Compound & Space group & Theory & Shear modulus (Hill average) [GPa] & Young's modulus (Hill average) [GPa] & Elastic constant C11 [GPa] & Elastic constant C12 [GPa] & Elastic constant C13 [GPa] & Elastic constant C33 [GPa] \\
\hline
Al$_3$B$_2$GaSb$_6$ & P3m1 & PET-OMAD-S (machine-learned potential) & 30.76 & 78.78 & 99.28 & 35.59 & 35.89 & 128.5 \\